First-principles data

Q: What does r2SCAN give for Cu at the Σ5 (310)[001] symmetric tilt grain boundary in fcc Al (substituting for Al 1.3 Å from the boundary plane, one solute atom per 1.01 nm²) (remark: this method missed its lab check)?
A: The E_seg relative to a substitutional site in bulk Al (negative if bound) is -0.27 eV.

Q: What does PBEsol give for Si at the Al/TiN coincidence phase boundary with (111) planes facing each other and Ti-terminated TiN (areal solute density 1/0.90 nm⁻², commensurate 13:12 surface cells, θ = 16.1°, ε(TiN) = -1.7%, -1.7%) (remark: not checked against measurements; an idealized interface, with no sites tried inside the TiN)?
A: The segregation energy at the most stable site, relative to a substitutional site in bulk Al (negative = favorable segregation) is -0.50 eV.